Simulation summary

formula, space group, functional, remark, result
NbNiB, P-62m, MACE-MPA-0 (machine-learned potential), -, elastic constant C44 143.4 GPa; Voigt-Reuss-Hill Poisson ratio ν_VRH 0.294; longitudinal wave velocity of the polycrystalline aggregate 6.695 km/s; shear sound speed (polycrystalline) 3.619 km/s; elastic Debye temperature θD 539.3 K
BeMg4Se3Te2, Imm2, PBEsol, without LO-TO splitting, highest Γ-point phonon frequency 453 cm-1